Computed values

- Si(111) capped by a monolayer of H, one on each topmost Si, etch step (*Si)SiBr3 + Br(g) → *Si• + SiBr4(g) (Br• breaking the last Si-Si back bond), 1.15 nm² cell: r2SCAN+rVV10 (remark: its electronic state is in doubt; without the halogen atom's spin-orbit coupling) ZPE correction to ETS (referenced to separated reactants) 0.00 eV